| compound | system | functional | average in-plane Young's modulus of the sheet [N/m] |
|---|---|---|---|
| molybdenum disulfide | sheet | r²SCAN | 131.6 |